Within r2SCAN, ScNpMoO6 in P42nm is found to have an ab-plane effective electron mass of 3.6 mₑ and a c-axis electron effective mass of 4.6 mₑ.